Task: estimate the TPSS result for alpha-SnO (space group P4/nmm).
Answer: density of electronic states g(E) within roughly 0.2 eV on either side of the Fermi level 0.034 states/eV per atom

Task: estimate the GFN1-xTB (tight binding) result for In6P5As (space group P3m1) (remark: without LO-TO splitting).
Answer: highest phonon wavenumber at q = 0 (without LO–TO splitting) 350 1/cm

Task: estimate the PBEsol+D3(BJ) result for trigonal In$_{2}$SeS (space group P3m1) (at 6 GPa).
Answer: calculated E$_{gap}$ 0.68 eV

Q: What does PBEsol give for NbWTi₂O₈ (space group Immm)?
A: The density of electronic states g(E) within roughly 0.4 eV on either side of the Fermi level is 0.491 states/eV per atom.

Q: What does MACE-MPA-0+D3(BJ) (machine-learned potential) give for cubic In$_{4}$PN$_{3}$ (space group P-43m)?
A: The bulk modulus B is 114 GPa.

Task: estimate the SevenNet-0 (machine-learned potential) result for trigonal Ga$_{2}$AlN$_{3}$ (space group P3m1) ([0001] axis strained uniaxially by +0.8%).
Answer: volume per atom 11.4 Å³ per atom

Q: What does PET-OMAD-S+D3(BJ) (machine-learned potential) give for tetragonal BaHfS$_{3}$ (space group P4mm)?
A: The single-crystal elastic constant C44 is 34.86 GPa, the ν$_{H}$ is 0.259, the longitudinal wave speed c$_{L}$ in a polycrystal is 5.036 km/s, the transverse acoustic velocity v$_{T}$ in polycrystalline form is 2.870 km/s and the Debye temperature from elastic constants is 331.5 K.

Task: estimate the PBE result for CsRbSn2Br6 (space group P4/mmm) (+3% biaxial strain in the (100) plane).
Answer: calculated E$_{g}$ (direct) 0.801 eV

Q: What does LDA give for NaCuS (space group P4/nmm)?
A: The wavenumber of the lowest-lying optical phonon at the Brillouin zone centre (negative if imaginary) is 95.87 1/cm.

Task: estimate the MACE-MPA-0 (machine-learned potential) result for orthorhombic BaAl$_{2}$ZrO$_{6}$ (space group Imm2).
Answer: wavenumber of the lowest-lying optical phonon at the Brillouin zone centre (negative if imaginary) -204.9 1/cm

Task: estimate the PBEsol result for GeSi2N4 (space group P21/m).
Answer: lattice constant a 7.766 Å, lattice parameter b 2.976 Å, c 7.805 Å, crystal density 3.916 g/cm3, mean NN distance 1.754 Å and conventional unit cell angle β 119.6 degrees

Task: estimate the PBE+D3(BJ) result for delta-HAlO$_{2}$ (space group Pnnm).
Answer: bulk modulus B 217 GPa
Experimentally, HAlO2 (phase not stated) has a bulk modulus of 134 GPa.

Task: estimate the PET-OMat-S (machine-learned potential) result for orthorhombic TaWMo$_{2}$Si$_{8}$ (space group Pmmm) ((100) biaxial strain, ε = +1.5%).
Answer: elastic strain energy 7.418 meV per atom and avg. in-plane stress (+ = tension) 5.558 GPa

Task: estimate the Stillinger-Weber (force field) result for tetragonal HgZn$_{3}$S$_{4}$ (space group P-4m2) ((001) biaxial strain, ε = +2.4%).
Answer: wavenumber of the lowest-lying optical phonon at the Brillouin zone centre (negative if imaginary) 50.09 1/cm

Q: What does PBEsol give for an atomically thin sheet of Ti$_{2}$S$_{2}$Se?
A: The calculated E$_{gap}$ is 0.00 eV.

Q: What does PET-OMat-S (machine-learned potential) give for hexagonal TiMo$_{3}$N$_{4}$ (space group P-6m2)?
A: The volume per atom is 10.0 Å³ per atom.